Simulation summary

| crystal | system | functional | remark | result |
|---|---|---|---|---|
| reaction of H3PO4 with the zirconium silicate model compound Zr(OSiH3)2(OH)-OSiH3 to break the Zr–O bond under aqueous conditions | extra explicit waters: 3, etchant: 1 M, path: new group binds to the metal first | r2SCAN-D4/SMD//B3LYP-D4 | this method missed its lab check; includes the metal's uptake of water; the metal may hold too few waters; forms with a further bridge, which can be much lower, were left out | Gibbs free energy of the reactant complex relative to the separated reactants at 25 °C -51.8 kJ mol⁻¹; free energy of the Zr–O bond-forming transition state TS1 relative to the isolated reactants at 25 °C -12.8 kJ mol⁻¹; relative free energy ΔG of IM1 at 25 °C (bond still intact, new ligand other than water at the metal centre, separated reactants taken as zero) -69.0 kJ mol⁻¹; free energy of intermediate 2, with the bond unbroken and a new non-aqua ligand on the metal centre, relative to the isolated reactants at 25 °C -47.5 kJ mol⁻¹; Gibbs energy ΔG of the Zr–O bond-breaking transition state TS3 at 25 °C referenced to infinitely separated reactants -14.0 kJ mol⁻¹; Gibbs energy ΔG of the post-reactive complex relative to the reactants at infinite separation (25 °C) -43.1 kJ mol⁻¹ |
| H3PO4-assisted hydrolysis of the Si–Si bond in the silicon cluster model SiH2(OH)-SiH3 in aqueous solution | extra explicit H2O: 3, etchant: 1 mol/L, pathway: direct, no adduct | PBE0-D3(BJ)/SMD//B3LYP-D4 | this method missed its lab check | Gibbs free energy of the reactant complex relative to the separated reactants at 25 °C 9.5 kJ mol⁻¹; transition-state free energy relative to infinitely separated reactants at 25 °C (Si–O bond forms as Si–Si bond breaks, with 3 H transfers) 110.4 kJ mol⁻¹; Gibbs energy ΔG of the post-reactive complex relative to the reactants at infinite separation (25 °C) -66.9 kJ mol⁻¹ |
| rupture of the Si–N linkage of Si(OH)3–NH2 (a molecular model of silicon nitride) on reaction with the F⁻ ion in water | associative attack at 1 molar etchant, with 6 more water molecules included explicitly | PBE0-D3(BJ)/SMD//B3LYP-D4 | this method missed its lab check | Gibbs free energy of the reactant complex relative to the separated reactants at 25 °C 4.4 kJ mol⁻¹; free energy of the Si–F bond-forming transition state TS1 relative to the isolated reactants at 25 °C 37.9 kJ mol⁻¹; ΔG(separated reactants → intermediate adduct) at 25 °C 2.9 kJ mol⁻¹; ΔG‡(TS2) with respect to the separated reactants for Si–N bond scission at 25 °C 8.2 kJ mol⁻¹; Gibbs energy ΔG of the post-reactive complex relative to the reactants at infinite separation (25 °C) -36.6 kJ mol⁻¹ |
| In–O bond cleavage in In(OH)F(H2O)-OIn(OH)2(H2O) (a cluster model of In2O3) by HF together with H3O⁺ in aqueous solution | route starting with metal binding of the new group, in 1 M pre-associated etchant with 3 extra explicit solvent waters | PBE0-D3(BJ)/SMD//B3LYP-D4 | this method missed its lab check; includes the metal's uptake of water; the metal may hold too few waters; forms with a further bridge, which can be much lower, were left out | Gibbs free energy of the reactant complex relative to the separated reactants at 25 °C -114.5 kJ mol⁻¹; free energy of the In–F bond-forming transition state TS1 relative to the isolated reactants at 25 °C -90.5 kJ mol⁻¹ |
| the aqueous cleavage of the Si-N bond of Si(NH2)3-NH2 (a cluster model of silicon nitride) by H3PO4 | 1 further explicit water, etchant at 1 mol/L, associative path | r2SCAN-D4/SMD//B3LYP-D4 | this method missed its lab check | Gibbs free energy of the reactant complex relative to the separated reactants at 25 °C -36.6 kJ mol⁻¹; G_rel of the Si–O bond-forming, H-transfer transition state TS1 (25 °C, zero at separated reactants) -13.0 kJ mol⁻¹; ΔG(separated reactants → intermediate adduct) at 25 °C -100.3 kJ mol⁻¹; ΔG‡(TS2) with respect to the separated reactants for Si–N bond scission at 25 °C -56.9 kJ mol⁻¹; Gibbs energy ΔG of the post-reactive complex relative to the reactants at infinite separation (25 °C) -142.7 kJ mol⁻¹ |
| Si-N bond-breaking reaction in wet etching of silicon nitride (modeled as a Si(NHSiH3)(NH2)2-NH2 cluster) by aqueous HF2⁻ with NH4⁺ | 3 additional explicit water molecules, 1 M preassociated etchant, associative pathway | LC-ωPBE-D3(BJ)/SMD//B3LYP-D4 | this method missed its lab check | Gibbs free energy of the reactant complex relative to the separated reactants at 25 °C 0.6 kJ mol⁻¹; free energy of the Si–F bond-forming transition state TS1 relative to the isolated reactants at 25 °C 19.2 kJ mol⁻¹; ΔG(separated reactants → intermediate adduct) at 25 °C -35.9 kJ mol⁻¹; ΔG‡(TS2) with respect to the separated reactants for Si–N bond scission at 25 °C -4.7 kJ mol⁻¹; Gibbs energy ΔG of the post-reactive complex relative to the reactants at infinite separation (25 °C) -62.9 kJ mol⁻¹ |
| aqueous-phase reaction SiH3-SiH3 + OH⁻ (Si–Si cleavage, Si cluster model) | cluster-continuum, 1 added explicit waters, etchant at 1 M, addition–elimination via an adduct | ωB97M-V/C-PCM//B3LYP-D4 | this method missed its lab check; with so few waters the separated reactants lie too high, so the etchant seems too reactive | Gibbs free energy of the reactant complex relative to the separated reactants at 25 °C 30.5 kJ mol⁻¹; free energy of the Si–O bond-forming transition state TS1 relative to the isolated reactants at 25 °C 25.6 kJ mol⁻¹; ΔG for forming the first intermediate, an adduct, from the separate reactants at 25 °C -8.7 kJ mol⁻¹; Gibbs energy change from the separated reactants to transition state 2 (Si–Si bond scission) at 25 °C -2.0 kJ mol⁻¹; Gibbs free energy change at 25 °C from the separated reactants to the second intermediate, with the bond broken and a new group bonded to the central atom -30.8 kJ mol⁻¹; G_rel of the 3rd TS (H transfer, T = 25 °C, zero at separated reactants) -25.0 kJ mol⁻¹ |
| the aqueous oxidation of the Si-H bond of SiF3-H by H2O2 with HCl | 3 further explicit waters, etchant at 1 mol/L, its parts already together, multistep oxidation | PBE0-D3(BJ)/SMD//B3LYP-D4 | this method missed its lab check | Gibbs free energy of the reactant complex relative to the separated reactants at 25 °C 31.4 kJ mol⁻¹; ΔG(separated reactants → intermediate adduct) at 25 °C 42.6 kJ mol⁻¹; Gibbs energy of the second transition state relative to the separated reactants (Si-O forms, H-O forms, Si-H breaks, O-O breaks and H transfer, 25 °C) 79.1 kJ/mol; Gibbs energy ΔG of the post-reactive complex relative to the reactants at infinite separation (25 °C) -427.5 kJ mol⁻¹ |
| oxidation of the Si-Si bond of cluster-model SiGe, SiF3-Si(SiH3)2GeH3, by peracetic acid (PAA) in water | stepwise oxidative pathway, 1 M etchant, 3 added explicit waters | LC-ωPBE-D3(BJ)/SMD//B3LYP-D4 | this method missed its lab check | Gibbs free energy of the reactant complex relative to the separated reactants at 25 °C 28.3 kJ mol⁻¹; G_rel of the Si–O bond-forming, H-transfer transition state TS1 (25 °C, zero at separated reactants) 31.3 kJ mol⁻¹; ΔG(separated reactants → intermediate adduct) at 25 °C 25.5 kJ mol⁻¹; G_rel of TS2 (Si–O formation + Si–Si scission + O–O scission + H transfer, 25 °C, zero at isolated reactants) 59.0 kJ mol⁻¹; Gibbs energy ΔG of the post-reactive complex relative to the reactants at infinite separation (25 °C) -484.3 kJ mol⁻¹ |
| the aqueous cleavage of the Sc-O bond of ScCl2(H2O)-OSc(OH)2(H2O) (a cluster model of Sc2O3) by H3PO4 | 3 further explicit waters, etchant at 1 mol/L, a path on which the metal first binds the new group | LC-ωPBE-D3(BJ)/SMD//B3LYP-D4 | this method missed its lab check; includes the metal's uptake of water; the metal may hold too few waters; forms with a further bridge, which can be much lower, were left out | Gibbs free energy of the reactant complex relative to the separated reactants at 25 °C -110.7 kJ mol⁻¹; free energy of the Sc–O bond-forming transition state TS1 relative to the isolated reactants at 25 °C -99.5 kJ mol⁻¹; relative free energy ΔG of IM1 at 25 °C (bond still intact, new ligand other than water at the metal centre, separated reactants taken as zero) -159.1 kJ mol⁻¹; free energy of intermediate 2, with the bond unbroken and a new non-aqua ligand on the metal centre, relative to the isolated reactants at 25 °C -125.7 kJ mol⁻¹; Gibbs energy ΔG of the Sc–O bond-breaking transition state TS3 at 25 °C referenced to infinitely separated reactants -114.8 kJ mol⁻¹; Gibbs energy ΔG of the post-reactive complex relative to the reactants at infinite separation (25 °C) -132.0 kJ mol⁻¹ |
| aqueous oxidation of the Si-As bond of SiH2(OH)-AsH2 (a cluster model of arsenic-doped silicon) by H2O2 with HF | 3 extra explicit H2O, preassociated etchant at 1 mol/L, multistep oxidation | PBE0-D3(BJ)/SMD//B3LYP-D4 | this method missed its lab check | Gibbs free energy of the reactant complex relative to the separated reactants at 25 °C 11.1 kJ mol⁻¹; ΔG(separated reactants → intermediate adduct) at 25 °C 69.1 kJ mol⁻¹; ΔG_TS2 relative to the separated reactants, concerted As-O formation, Si-As and O-O scission and 2 H transfers, 25 °C 70.2 kJ mol⁻¹; Gibbs energy ΔG of the post-reactive complex relative to the reactants at infinite separation (25 °C) -368.0 kJ mol⁻¹ |
| the aqueous cleavage of the Al-N bond of Al(NH2)2(NH3)-NHAl(NH2)2(NH3) (a cluster model of AlN) by HCl | 3 further explicit waters, etchant at 1 mol/L, its parts already together, direct path with no adduct | LC-ωPBE-D3(BJ)/SMD//B3LYP-D4 | this method missed its lab check; includes the metal's uptake of water; the metal may hold too few waters; forms with a further bridge, which can be much lower, were left out | Gibbs free energy of the reactant complex relative to the separated reactants at 25 °C -324.2 kJ mol⁻¹; ΔG(separated reactants → TS, 25 °C) for concerted Al–Cl formation and Al–N cleavage -218.7 kJ mol⁻¹; Gibbs energy ΔG of the post-reactive complex relative to the reactants at infinite separation (25 °C) -277.9 kJ mol⁻¹ |
| the aqueous cleavage of the Si-N bond of SiF3-N(SiH3)2 (a cluster model of silicon nitride) by HF2⁻ | no further explicit waters, etchant at 1 mol/L, associative path | PBE0-D3(BJ)/SMD//B3LYP-D4 | this method missed its lab check; with so few waters the separated reactants lie too high, so the etchant seems too reactive | Gibbs free energy of the reactant complex relative to the separated reactants at 25 °C 28.2 kJ mol⁻¹; ΔG for forming the first intermediate, an adduct, from the separate reactants at 25 °C -25.4 kJ mol⁻¹; ΔG(TS2, Si–F formation + H transfer) vs. separated reactants at 25 °C 26.1 kJ mol⁻¹; Gibbs energy ΔG of the 2nd intermediate (addition complex) relative to the infinitely separated reactants at 25 °C -65.4 kJ mol⁻¹; Gibbs energy ΔG of the Si–N bond-breaking transition state TS3 at 25 °C referenced to infinitely separated reactants -57.6 kJ mol⁻¹; Gibbs energy ΔG of the post-reactive complex relative to the reactants at infinite separation (25 °C) -72.2 kJ mol⁻¹ |
| aqueous Sn-O scission with HF2⁻ as the etching species (Sn(OH)3-OSn(OH)3 cluster for SnO2) | extra explicit waters: 6, etchant: 1 M, path: new group binds to the metal first | PBE0-D3(BJ)/SMD//B3LYP-D4 | this method missed its lab check; includes the metal's uptake of water; the metal may hold too few waters; forms with a further bridge, which can be much lower, were left out | Gibbs free energy of the reactant complex relative to the separated reactants at 25 °C -106.5 kJ mol⁻¹; G_rel of the Sn–F bond-forming, H-transfer transition state TS1 (25 °C, zero at separated reactants) -60.6 kJ mol⁻¹; relative free energy ΔG of IM1 at 25 °C (bond still intact, new ligand other than water at the metal centre, separated reactants taken as zero) -115.8 kJ mol⁻¹; Gibbs free energy of TS2 (Sn–F bond formation) relative to the separated reactants at 25 °C -80.6 kJ mol⁻¹; free energy of intermediate 2, with the bond unbroken and a new non-aqua ligand on the metal centre, relative to the isolated reactants at 25 °C -142.4 kJ mol⁻¹; G_rel of the 3rd TS (H transfer, T = 25 °C, zero at separated reactants) -90.4 kJ mol⁻¹ |
| water attack on the SiN_x model cluster SiF3-N(SiH3)2 in the aqueous phase with rupture of the Si–N bond | no further explicit waters, etchant at 1 mol/L, associative path | ωB97M-V/SMD//B3LYP-D4 | this method missed its lab check | Gibbs free energy of the reactant complex relative to the separated reactants at 25 °C 17.7 kJ mol⁻¹; free energy of the Si–O bond-forming transition state TS1 relative to the isolated reactants at 25 °C 23.7 kJ mol⁻¹; ΔG for forming the first intermediate, an adduct, from the separate reactants at 25 °C 22.9 kJ mol⁻¹; free energy of the hydrogen-transfer transition state TS2 with respect to the isolated reactants at 25 °C 113.9 kJ mol⁻¹; Gibbs energy ΔG of the 2nd intermediate (addition complex) relative to the infinitely separated reactants at 25 °C 1.5 kJ mol⁻¹; Gibbs energy ΔG of the Si–N bond-breaking transition state TS3 at 25 °C referenced to infinitely separated reactants 6.8 kJ mol⁻¹ |
| B–O bond breaking by H2PO4⁻(aq) in the BF2-OSi(OH)3 cluster model of borosilicate glass | associative attack at 1 molar etchant, with 3 more water molecules included explicitly | LC-ωPBE-D3(BJ)/SMD//B3LYP-D4 | this method missed its lab check | Gibbs free energy of the reactant complex relative to the separated reactants at 25 °C -0.8 kJ mol⁻¹; ΔG(separated reactants → intermediate adduct) at 25 °C -64.6 kJ mol⁻¹; Gibbs energy ΔG of the post-reactive complex relative to the reactants at infinite separation (25 °C) -63.0 kJ mol⁻¹ |